Computed values

Within HSE06 hybrid DFT, the (100) surface of SrAc2S2H4 (I4/mmm) (4.2 Å film) is found to have an IP of 4.73 eV.
Within HSE06 hybrid DFT, the (010) face of In2CdCu2Se5 (Cm, No. 8) (8.3 Å film) is found to have an IP of 5.58 eV.
Within HISS+SOC, a two-dimensional crystal of InSb3S6 (P21/m, No. 11) (1 layer) is found to have an IP of 6.43 eV.
The (100) face of WYN3 (Ama2, No. 40) (7.5 Å film) was studied in DFT-LDA, where its IP equals 4.58 eV.
The (100) face of Ba2CdAsBi (Cmc21, No. 36) (9.4 Å film) was studied in TASK, where its IP equals 3.05 eV.
The (100) face of Al2GaAs3 (Pmn21, No. 31) (8.0 Å film) was studied in r2SCAN meta-GGA, where its IP equals 5.52 eV.
A two-dimensional crystal of BiTe2Br4 (P-1, No. 2) (2 layers) was studied in DFT-LDA, where its IP equals 6.75 eV.
Within r2SCAN meta-GGA, the (11-20) surface of LiBaP (P-6m2) (17.5 Å film) is found to have an IP of 2.79 eV.
Within rSCAN, the (100) face of RhAsP (P21, No. 4) (16.2 Å film) is found to have an IP of 5.35 eV.
The (010) face of zinc metasilicate (Pnc2, No. 30) (10.8 Å film) was studied in HISS, where its IP equals 8.51 eV.
A two-dimensional crystal of SnGeSSe (P21/m, No. 11) (2 layers) was studied in MS2, where its IP equals 4.86 eV.
Within DFT (PBEsol), the (110) face of LiCsSeO4 (F-43m, No. 216) (8.6 Å film) is found to have an IP of 6.63 eV.
The (010) face of La2OS2 (Cmc21, No. 36) (22.9 Å film) was studied in HSE06 hybrid DFT, where its IP equals 5.26 eV.
The (010) face of ZnSnO2 (Pm, No. 6) (15.3 Å film) was studied in HSE03, where its IP equals 4.57 eV.
Within DFT-LDA, a two-dimensional crystal of titanium(II) chloride (C2/m, No. 12) (2 layers) is found to have an IP of 4.82 eV.
The (110) face of lead hexafluorozirconate (Cmme, No. 67) (9.3 Å film) was studied in HSE06 hybrid DFT, where its IP equals 9.57 eV.
Within r2SCAN+D3(BJ)-ATM, a two-dimensional crystal of AlPSiS (P3m1, No. 156) (1 layer) (remark: doubtful) is found to have an IP of 6.49 eV.
The (010) surface of SrBiF5 (C2/c) (8.0 Å film) was studied in WC, where its IP equals 6.23 eV.
Within DFT (PBEsol), the (100) face of ZnTl2SiTe4 (I-42m, No. 121) (8.3 Å film) is found to have an IP of 5.32 eV.
Within HSE06 hybrid DFT, the (100) face of Hg2Cd2MgS5 (I-4m2, No. 119) (6.2 Å film) is found to have an IP of 6.16 eV.
Within DFT (PBEsol), the (010) face of Zn2BeS3 (Imm2, No. 44) (21.9 Å film) is found to have an IP of 6.01 eV.
The (100) surface of CsKPdH4 (I-4m2) (12.1 Å film) was studied in r2SCAN meta-GGA, where its IP equals 4.48 eV.
The (11-20) surface of NaCrSe2 (R3m) (9.3 Å film) was studied in r2SCAN meta-GGA, where its IP equals 4.50 eV.
Within HSEsol, the (110) surface of β-PbO2 (P42/mnm) (7.1 Å film) is found to have an IP of 8.80 eV.